Calculated properties

## clean RuAl(110) surface, surface Ru atom (bonded to 6 Al and 4 Ru, and to Sn of the adsorbate; level with the adsorbate-free surface's top heavy atom) beside reacted SnCl4 (split into Cl2Sn (on Ru) and 2 × Cl (on Al and Ru)), surface concentration Γ = 1.00 nm⁻²
r2SCAN+rVV10 results
remark: other products may be lower
minimum Ru–Al bond length: 2.51 angstrom
longest Ru–Al bond length: 2.61 angstrom
minimum Ru–Ru bond length: 2.92 angstrom
Ru-Ru bond length (max): 3.06 angstrom
Ru–Sn bond length to the adsorbate: 2.50 angstrom